DFT results

reaction Ru(EtCp)2* → Ru(cyclo[C(CHCH3)CHCHCHCH])(EtCp)* + H* on Ru(0001) precovered with 5.0 O per nm², surface cell area 1.59 nm²; harmonic transition-state theory on RPBE//rev-vdW-DF2 (remark: the barrier may be too high, as the path starts above the reactants' lowest state; any barrier to entering the layer is left out; may be too fast, as any rise to the separated fragments isn't counted); log10 of the reaction probability per collision from the gas (300 °C, if the layer doesn't block it): -18.7
elementary step BH₃* → BH₂* + H* on O-covered Mo(110) with 10.7 preadsorbed O atoms per nm², surface cell area 1.12 nm²; harmonic transition-state theory on r2SCAN+rVV10//rev-vdW-DF2 (remark: the same calculation in rev-vdW-DF2 missed its lab check on clean surfaces' barriers; the layer has a lower arrangement that the search missed; the barrier may be far too high, as the path may not begin at the reactant's lowest pose; the layer rearranges into a higher form than its reference, and a lower one may exist; the barrier may be too low, as DFT didn't follow the whole path; any barrier to entering the layer is left out); log10 of the reaction probability per collision from the gas (300 °C, if the layer doesn't block it): 0.0
the reaction N2H4* → 2 NH2* on Rh(111) precovered with 1.9 acac per nm², 1.57 nm² cell, acac: acetylacetonate; harmonic transition-state theory on r2SCAN+rVV10//rev-vdW-DF2 (remark: the same calculation in rev-vdW-DF2 missed its lab check on clean surfaces' barriers; any barrier to entering the layer is left out; the slab's lower magnetic state isn't used); log10 of the reaction probability per collision from the gas (300 °C, if the layer doesn't block it): 0.0
reaction Ir(EtCp)(chd)* → Ir(cyclo[C(CHCH3)CHCHCHCH])(chd)* + H* on Ir(111) precovered with 1.2 (EtCp) per nm², 1.61 nm² cell, chd: 1,3-cyclohexadiene; harmonic transition-state theory on r2SCAN+rVV10//rev-vdW-DF2 (remark: the same calculation in rev-vdW-DF2 missed its lab check on clean surfaces' barriers; any barrier to entering the layer is left out; may be too fast, as any rise to the separated fragments isn't counted); log10 of the reaction probability per collision from the gas (300 °C, if the layer doesn't block it): -0.1